r2SCAN+rVV10 run on monoclinic PaS4Sc (space group C2/m) finished: computed bandgap = 1.48 eV